Simulation summary

PBEsol, for the best-conducting or the mean polarisation run on Ir₂GaGe in Fm3̄m, wavelength: 800, thickness: 10 finished: energy ħω_pl of the lowest plasma resonance (highest-conductivity or mean polarisation) = 20.09 eV
r2SCAN, for the best-conducting or the mean polarisation run on Pd₆SnTe₂ in I4mm (remark: above a zero of ε1 at 0.82 eV that is too damped to count) finished: energy ħω_pl of the lowest plasma resonance (highest-conductivity or mean polarisation) = 14.50 eV
PBE, for the best-conducting or the mean polarisation run on YRu2 in P63/mmc, wavelength: 250, thickness: 10 finished: energy ħω_pl of the lowest plasma resonance (highest-conductivity or mean polarisation) = 9.53 eV
r2SCAN+rVV10, for the best-conducting or the mean polarisation run on LuTe₂ in P4/nmm finished: energy ħω_pl of the lowest plasma resonance (highest-conductivity or mean polarisation) = 16.94 eV
PBEsol, for the best-conducting or the mean polarisation run on SrIn₅Sn₂ in I4/mmm, wavelength: 532, thickness: 10 finished: energy ħω_pl of the lowest plasma resonance (highest-conductivity or mean polarisation) = 11.47 eV
r2SCAN, for the best-conducting or the mean polarisation run on CaPt₂Zn₂ in I4/mmm finished: energy ħω_pl of the lowest plasma resonance (highest-conductivity or mean polarisation) = 6.89 eV
r2SCAN+rVV10, for the best-conducting or the mean polarisation run on KTh₂Se₆ in I4/mmm finished: energy ħω_pl of the lowest plasma resonance (highest-conductivity or mean polarisation) = 9.15 eV
r2SCAN, for the best-conducting or the mean polarisation run on NaSrHg2 in P4/mmm finished: energy ħω_pl of the lowest plasma resonance (highest-conductivity or mean polarisation) = 6.73 eV
PBEsol, for the best-conducting or the mean polarisation run on CaPdP in P6̄m2, wavelength: 800, thickness: 10 finished: energy ħω_pl of the lowest plasma resonance (highest-conductivity or mean polarisation) = 3.54 eV, threshold energy for interband transitions to give ε″ = 1 (most conductive or averaged polarisation) = 0.61 eV
r2SCAN+rVV10, for the best-conducting or the mean polarisation run on C49 zirconium disilicide finished: energy ħω_pl of the lowest plasma resonance (highest-conductivity or mean polarisation) = 18.39 eV
r2SCAN, for the best-conducting or the mean polarisation run on KCu₂S₂ in I4/mmm finished: energy ħω_pl of the lowest plasma resonance (highest-conductivity or mean polarisation) = 1.38 eV
r2SCAN, for the best-conducting or the mean polarisation run on CaMgCd4 in F-43m finished: energy ħω_pl of the lowest plasma resonance (highest-conductivity or mean polarisation) = 8.78 eV
r2SCAN+D4, for the best-conducting or the mean polarisation run on HgI₃ in Pmmn finished: energy ħω_pl of the lowest plasma resonance (highest-conductivity or mean polarisation) = 1.79 eV
r2SCAN, for the best-conducting or the mean polarisation run on LiCo₂P₂ in I4/mmm finished: energy ħω_pl of the lowest plasma resonance (highest-conductivity or mean polarisation) = 21.55 eV
r2SCAN+rVV10, for the best-conducting or the mean polarisation run on BiThN in P4/nmm finished: energy ħω_pl of the lowest plasma resonance (highest-conductivity or mean polarisation) = 14.27 eV
r2SCAN, for the best-conducting or the mean polarisation run on LiPd₂Al₄ in R3̄m finished: energy ħω_pl of the lowest plasma resonance (highest-conductivity or mean polarisation) = 2.39 eV
r2SCAN, for the best-conducting or the mean polarisation run on Cu₃Te₂ in P4mm finished: energy ħω_pl of the lowest plasma resonance (highest-conductivity or mean polarisation) = 1.74 eV
PBEsol, for the best-conducting or the mean polarisation run on CaCo2Ge2 in I4/mmm, wavelength: 633, thickness: 10 finished: energy ħω_pl of the lowest plasma resonance (highest-conductivity or mean polarisation) = 15.82 eV
r2SCAN, for the best-conducting or the mean polarisation run on Ca₂Cu in Pnma finished: energy ħω_pl of the lowest plasma resonance (highest-conductivity or mean polarisation) = 9.07 eV
PBE, for the best-conducting or the mean polarisation run on BaMg₂Pt₂ in I4/mmm, wavelength: 633, thickness: 10 finished: energy ħω_pl of the lowest plasma resonance (highest-conductivity or mean polarisation) = 8.09 eV
r2SCAN, for the best-conducting or the mean polarisation run on orthorhombic zirconium ruthenium phosphide finished: energy ħω_pl of the lowest plasma resonance (highest-conductivity or mean polarisation) = 21.28 eV
r2SCAN, for the best-conducting or the mean polarisation run on PtZnSb in F4̄3m finished: energy ħω_pl of the lowest plasma resonance (highest-conductivity or mean polarisation) = 14.90 eV
r2SCAN+rVV10, for the best-conducting or the mean polarisation run on pašavaite (Pd₃Pb₂Te₂) (remark: above a zero of ε1 at 0.88 eV that is too damped to count) finished: energy ħω_pl of the lowest plasma resonance (highest-conductivity or mean polarisation) = 13.75 eV
r2SCAN, for the best-conducting or the mean polarisation run on Li₂Au in I4/mcm finished: energy ħω_pl of the lowest plasma resonance (highest-conductivity or mean polarisation) = 8.43 eV
r2SCAN, for the best-conducting or the mean polarisation run on SrCdC₄ in Fmmm, wavelength: 450, thickness: 10 (remark: above a zero of ε1 at 3.66 eV that is too damped to count) finished: energy ħω_pl of the lowest plasma resonance (highest-conductivity or mean polarisation) = 7.07 eV
r2SCAN+rVV10, for the best-conducting or the mean polarisation run on Ta7O15 in I-4m2 finished: energy ħω_pl of the lowest plasma resonance (highest-conductivity or mean polarisation) = 2.45 eV
r2SCAN, for the best-conducting or the mean polarisation run on AcTe₃S in P4/nmm, wavelength: 633, thickness: 10 finished: energy ħω_pl of the lowest plasma resonance (highest-conductivity or mean polarisation) = 13.47 eV
r2SCAN, for the best-conducting or the mean polarisation run on niobium trisulphide (NbS₃) in P2₁/m finished: energy ħω_pl of the lowest plasma resonance (highest-conductivity or mean polarisation) = 8.74 eV
r2SCAN, for the best-conducting or the mean polarisation run on LiZnIn in Pmma finished: energy ħω_pl of the lowest plasma resonance (highest-conductivity or mean polarisation) = 11.81 eV
r2SCAN, for the best-conducting or the mean polarisation run on VWP₂ in P3̄m1 finished: energy ħω_pl of the lowest plasma resonance (highest-conductivity or mean polarisation) = 23.05 eV
r2SCAN, for the best-conducting or the mean polarisation run on Hf₂BSe in P6₃/mmc, wavelength: 633, thickness: 10 finished: energy ħω_pl of the lowest plasma resonance (highest-conductivity or mean polarisation) = 20.48 eV
r2SCAN, for the best-conducting or the mean polarisation run on PdPt2In6 in P-3m1 (remark: above a zero of ε1 at 2.61 eV that is too damped to count) finished: energy ħω_pl of the lowest plasma resonance (highest-conductivity or mean polarisation) = 12.77 eV